Crystal, Space group, Method, net spin moment [μ_B/atom]
trigonal Sr2P, P-3m1, r2SCAN+rVV10, 0.0
monoclinic AgCoIO6, C2, r2SCAN, 0.0
rhombohedral Ba7LaRh3, R3m, r2SCAN+rVV10, 0.0
monoclinic CrAsF, C2/m, r2SCAN+rVV10, 0.0
monoclinic Ba4Ga2O, P21/m, r2SCAN+rVV10, 0.0
Ca3La2Pt2, C2/m, r2SCAN, 0.0
rhombohedral SrLa2Ru, R-3m, r2SCAN, 0.0
rhombohedral Ti8C5, R-3m, r2SCAN, 0.0
monoclinic Ba2Ag2Ga, C2/m, r2SCAN, 0.0
monoclinic K8I3Br4, C2/m, r2SCAN+rVV10, 0.0
monoclinic Y2ScC2, C2/m, r2SCAN, 0.0
monoclinic AgMgPdF6, C2/c, r2SCAN, 0.1